Simulation summary

Calculations on NaGa4 [I4/mmm] with DFT-r2SCAN yield an absorption of a small sphere in water (400 to 700 nm) of 9.7 μm²/μm³ and an absorption of a small sphere in water (700 to 1350 nm) of 4.9 μm²/μm³. With DFT-r2SCAN, we obtain for orthorhombic Ag4Zn2Ga [Cmmm] an absorption of a small sphere in water (400 to 700 nm) of 15 μm²/μm³ and an absorption of a small sphere in water (700 to 1350 nm) of 3.6 μm²/μm³. Calculations on YPdAg [I4mm] with DFT-r2SCAN yield an absorption of a small sphere in water (400 to 700 nm) of 22 μm²/μm³ and an absorption of a small sphere in water (700 to 1350 nm) of 7.1 μm²/μm³. With r2SCAN+rVV10, we obtain for tetragonal Ca2SbAs2 [P4/mbm] an absorption of a small sphere in water (400 to 700 nm) of 13 μm²/μm³ and an absorption of a small sphere in water (700 to 1350 nm) of 12 μm²/μm³. With DFT-r2SCAN, we obtain for orthorhombic Y5Si2As2 [Cmce] an absorption of a small sphere in water (400 to 700 nm) of 14 μm²/μm³ and an absorption of a small sphere in water (700 to 1350 nm) of 6.7 μm²/μm³. Calculations on orthorhombic CaCu10Ag [Pmmm] with DFT-r2SCAN yield an absorption of a small sphere in water (400 to 700 nm) of 22 μm²/μm³ and an absorption of a small sphere in water (700 to 1350 nm) of 4.4 μm²/μm³. With DFT-r2SCAN, we obtain for BaPt3GeSi [Cmcm] an absorption of a small sphere in water (400 to 700 nm) of 16 μm²/μm³ and an absorption of a small sphere in water (700 to 1350 nm) of 8.9 μm²/μm³. Calculations on rhombohedral Li2SrZn2Ge2 [R-3m] with DFT-r2SCAN yield an absorption of a small sphere in water (400 to 700 nm) of 11 μm²/μm³ and an absorption of a small sphere in water (700 to 1350 nm) of 3.9 μm²/μm³.